First-principles data

crystal	symmetry	functional	remark	energy of mixing from Nb3W3C5 and Ta3W3C5 in the Cm structure [meV/atom]
TaNb$_{2}$W$_{3}$C$_{5}$	Cm	LDA	doubtful: it includes the strain energy of another functional's geometry	-4.386